First-principles data

MACE-MPA-0 (machine-learned potential) predicts that La2RuAlO6 (R-3) has a volume of 12 Å³/atom. AK13 predicts that cubic BTO (Pm-3m) has a mean electronic relative permittivity of 6.157, a long-wavelength refractive index (mean over directions) of 2.481 and a birefringence (extraordinary less ordinary index) of 0.000. In experiments on BaTiO3 (Pm-3m), the refractive index is 2.4 (cubic perovskite, single crystal, paraelectric phase). In experiments on BaTiO3 (P4mm), the electronic permittivity is 5.4 and the size of the birefringence is 0.07 (single crystal).